Simulation summary

| Compound | Symmetry | System | Functional | Remark | Result |
|---|---|---|---|---|---|
| 2H-WSSe | - | +2% (0001) biaxial strain | optB88-vdW | - | harmonic average of the effective mass of holes over crystal directions 0.708 mₑ; energy relative to the unstrained structure 11.51 meV per atom; mean in-plane stress (negative in compression) 4.629 GPa |
| Sr2ZrHfO6 | P4mm | - | DFT-PBEsol | doubtful | harmonic average of the effective mass of holes over crystal directions 1.347 mₑ |
| monoclinic AlCl3 | C2/m, #12 | under 4 GPa pressure | DFT (LDA) | - | harmonic average of the effective mass of holes over crystal directions 1.238 mₑ |
| trigonal LaInTe3 | P3m1, #156 | - | DFT (LDA) | doubtful | harmonic average of the effective mass of holes over crystal directions 0.461 mₑ |
| rhombohedral MgTeO | R3, #146 | - | RPBE | - | harmonic average of the effective mass of holes over crystal directions 0.603 mₑ |
| trigonal ZnSiN2 | P3m1, #156 | - | RPBE | - | harmonic average of the effective mass of holes over crystal directions 0.640 mₑ |
| cubic Na2VNbO6 | Fm-3m, #225 | - | DFT-PBEsol | doubtful | harmonic average of the effective mass of holes over crystal directions 1.567 mₑ |
| hexagonal HfSiC2 | P6_3mc, #186 | - | r2SCAN+rVV10 | - | harmonic average of the effective mass of holes over crystal directions 1.304 mₑ |